GGA-PBEsol gives BeHgN<sub>4</sub>Si<sub>2</sub> (space group C222, orthorhombic) a theoretical energy band gap of 0.00 eV. HSE03 predicts that ordered Cd<sub>0.5</sub>Hg<sub>0.5</sub>Te<sub>0.75</sub>S<sub>0.25</sub> (space group P1, triclinic) (uniaxially strained by -1% along [001]) has a theoretical energy band gap of 0.56 eV.